Computed values

Q: What does r²SCAN+rVV10 give for Si₂Se₃ [P1̄]?
A: The mean atomic volume is 28.1 Å³/atom.

Q: What does r2SCAN give for Nb₅B₃ [P2/m]?
A: The net magnetic moment μ is 0.00 μ_B/atom.

Task: estimate the r2SCAN result for zinc molybdate (ZnMoO₄) [P6₃mc].
Answer: ρ_calc 2.45 g cm⁻³, decomposition energy (negative if stable) 43 meV per atom and cohesive energy Ec 5.02 eV atom⁻¹
In the lab, ZnMoO4 (P-1) shows a density of 4.34 g/cm³.

Q: What does r²SCAN+U give for PdTiO₂ [P3̄m1]?
A: The ρ_calc is 5.82 g cm⁻³, the decomposition energy (negative if stable) is 323 meV per atom and the electronic DOS g(EF) is 0.43 per eV per atom.

Task: estimate the r2SCAN result for TiW₇ [P4/mmm].
Answer: ρ_calc 17.50 g cm⁻³, decomposition energy (negative if stable) 0 meV per atom, cohesive energy Ec 7.62 eV atom⁻¹ and electronic DOS g(EF) 0.35 per eV per atom

Task: estimate the r2SCAN result for La₂SiO₄ [R3̄m].
Answer: net magnetic moment μ 0.00 μ_B/atom

Q: What does r²SCAN+rVV10 give for CuAu₂TiSe₄ [P2/m]?
A: The mean atomic volume is 23.5 Å³/atom.

Task: estimate the r²SCAN+rVV10 result for Cu₃AgPO₂ [P1].
Answer: E_f -0.79 eV atom⁻¹

Q: What does r2SCAN give for MgZrN2 [R-3m]?
A: The mean atomic volume is 11.5 Å³/atom.

Q: What does r2SCAN give for Cu₃RuO₅ [P1̄]?
A: The mean atomic volume is 10.6 Å³/atom.

Task: estimate the r2SCAN result for the (101̄2) facet of Hf₄VC₃P₂ [P3̄m1].
Answer: E_surf 1.77 J m-2

Task: estimate the r²SCAN+U result for ZnFeInO₄ [R3m].
Answer: ρ_calc 6.00 g cm⁻³ and decomposition energy (negative if stable) 10 meV per atom

Task: estimate the r2SCAN result for KCu₂Cl₄F [P1̄].
Answer: E_f -1.33 eV atom⁻¹

Q: What does PBEsol give for Cr3Th4N8 [I4/mmm]?
A: The net magnetic moment μ is 0.00 μ_B/atom.

Q: What does r²SCAN+rVV10 give for RhVS₄ [P1] (remark: the magnetic order is undecided)?
A: The site magnetic moment (max.) is 1.78 Bohr magnetons, the saturation magnetisation μ_0M_s is 0.12 T, the magnitude of the spin polarization at the Fermi level is 20 % and the ferromagnetic stabilization energy relative to the lowest competing magnetic order is 0.0 meV per magnetic atom.

Q: What does PBEsol+DMFT at 600 K with a fixed double counting, paramagnetic give for NdCr2Fe2Al8 [Fmmm] (double counting: fixed, bands: pbesol, kelvin: 600) (remark: 4f levels left out; 4f moments left out)?
A: The DMFT spectral gap in the paramagnetic state is 0.0 eV, the DFT+DMFT mass enhancement factor is 2.98, the electronic specific heat coefficient γ per formula unit from dynamical mean-field theory is 130.6 mJ/(mol K²), the long-time local moment from DMFT is 1.88 Bohr magnetons and the DMFT instantaneous local magnetic moment is 2.69 Bohr magnetons.

Task: estimate the r2SCAN result for the (101̄1) facet of CaAlSi₄N₇ [P6₃mc].
Answer: E_surf 2.33 J m-2

Task: estimate the r2SCAN result for Co₂CuGe₃ [C2/m].
Answer: ρ_calc 8.17 g cm⁻³, decomposition energy (negative if stable) 84 meV per atom, cohesive energy Ec 4.15 eV atom⁻¹ and electronic DOS g(EF) 0.37 per eV per atom

Task: estimate the r²SCAN+U result for Mn₂FeOsO₆ [R3].
Answer: shear modulus μ 72 GPa and modulus of elasticity 191 GPa

Task: estimate the HSE06 result for BiSbCl₈ [P2₁/c].
Answer: calculated minimum vertical gap between the valence and conduction bands 2.70 eV

Task: estimate the r2SCAN result for Ti₂V₁₀Ga₃Sb [Pmmm].
Answer: E_f -0.26 eV atom⁻¹

Task: estimate the r2SCAN result for MnGeSi₂N₅ [P2₁/m].
Answer: mean atomic volume 11.0 Å³/atom

Q: What does r²SCAN+rVV10 give for MoTcBr₇ [C2/m]?
A: The E_f is -0.60 eV atom⁻¹.

Q: What does r2SCAN give for SrZnSn [P6₃/mmc]?
A: The ρ_calc is 5.33 g cm⁻³, the decomposition energy (negative if stable) is -47 meV per atom, the cohesive energy Ec is 2.78 eV atom⁻¹ and the electronic DOS g(EF) is 0.13 per eV per atom.

Task: estimate the r2SCAN result for Pr2Cd6O8(O2) [C2/m].
Answer: mean atomic volume 15.3 Å³/atom

Task: estimate the r2SCAN result for LaYIn2 [Fm-3m].
Answer: shear modulus μ 25 GPa and modulus of elasticity 65 GPa

Task: estimate the r²SCAN+rVV10 result for PtVSbS₆ [P2/m].
Answer: ρ_calc 5.04 g cm⁻³, decomposition energy (negative if stable) 14 meV per atom and cohesive energy Ec 4.17 eV atom⁻¹

Task: estimate the r2SCAN result for VCoAs [Pnma].
Answer: E_f -0.44 eV atom⁻¹

Q: What does r²SCAN+U+rVV10 give for HoCoFeCl₇ [C2]?
A: The mean atomic volume is 22.4 Å³/atom.

Task: estimate the r2SCAN result for Sr7Ga4TiTa4O24 [P1].
Answer: mean atomic volume 12.3 Å³/atom

Task: estimate the r²SCAN+DMFT at 600 K result for Ba2MoTcO6 [P4/mmm] (double counting: following, bands: r2scan, kelvin: 600).
Answer: proportion of states on the magnetic ions at the poorer edge of the DMFT band gap, defined as 0 if the gap is absent or set by a broad band 0.00 %

Task: estimate the r2SCAN result for Y₃Ni₂Al₃O₁₂ [R3̄].
Answer: mean atomic volume 11.0 Å³/atom